bare W(110), reaction Si2Cl6 → Si2Cl5* + Cl* at a full inhibitor layer of butanethiol (bound by BuSH → C4H9* + S* + ½ H2; 2.7 per nm²), 1.48 nm² cell, gas at 10 Pa by transition-state theory on rev-vdW-DF2//r2SCAN+rVV10 (remark: not checked against measurements; an unconfirmed saddle; the product can fall back, so it assumes a further step that takes 1 s; with estimated vibrations) => log10 of the net rate per site in s⁻¹ at 250 °C, ignoring competing reactions -12.0, log10 of the net rate per site in s⁻¹ at 400 °C, ignoring competing reactions -12.4, log10 of the net rate per site in s⁻¹ at 550 °C, ignoring competing reactions -12.6